Within r²SCAN, Y12Ni6In in #204 (remark: metallic, and in good metals electrons carry most of the heat) is found to have a bulk/shear modulus ratio of 2.03, a longitudinal sound velocity of 4.24 km/s, a shear-wave speed c_s of 2.31 km/s, a Debye-averaged speed of sound of 2.58 km/s, a Debye temperature T_D of 265 K and a minimum phonon thermal conductivity of 0.59 W/(m K).

Hf3Ga2Sb in Pbcm was studied in r²SCAN (remark: metallic, and in good metals electrons carry most of the heat), where its bulk/shear modulus ratio equals 1.78, its longitudinal sound velocity equals 4.41 km/s, its shear-wave speed c_s equals 2.50 km/s, its Debye-averaged speed of sound equals 2.78 km/s, its Debye temperature T_D equals 310 K and its minimum phonon thermal conductivity equals 0.73 W/(m K).